DFT results

Within HSE06, a Cl-for-Te substitution in a sheet of Sc2PTe2 (4.17% Cl) is found to have a density of states within about 0.4 eV of the Fermi energy of 0.186 states/eV per atom.

Pd8Cu3 (space group C2/m, No. 12) was studied in HSE06, where its density of states within about 0.4 eV of the Fermi energy equals 0.755 states/eV per atom.

Within HSEsol, a Hf-for-Nb substitution in Ti2NbSn (space group P42/mmc, No. 131) (1 in 8) is found to have a density of states within about 0.4 eV of the Fermi energy of 0.956 states/eV per atom.

Within optB88-vdW, a W-for-Sc substitution in YSc2InN (space group P2/m, No. 10) (1 in 12) is found to have a density of states within about 0.4 eV of the Fermi energy of 0.514 states/eV per atom.

Y3GaO (space group Cmcm, No. 63) was studied in r2SCAN-L, where its density of states within about 0.4 eV of the Fermi energy equals 0.716 states/eV per atom.

Within r2SCAN+SOC, MgLaSn2 (space group I-42m, No. 121) is found to have a density of states within about 0.4 eV of the Fermi energy of 0.278 states/eV per atom.

The neutral Sc vacancy (site 1 of 2) in Sc3AsTe2 (space group C2/c, No. 15) (36-atom cell) was studied in HSE06, where its density of states within about 0.4 eV of the Fermi energy equals 0.387 states/eV per atom.

P substituting for Se in Np3Se4 (space group I-43d) (12.5% P) was studied in r2SCAN, where its density of states within about 0.4 eV of the Fermi energy equals 0.465 states/eV per atom, its spin polarisation of the electronic states near the Fermi level equals 70.29 %, its total spin moment per cell equals 24.96 μB and its maximum local spin moment equals 4.007 μB.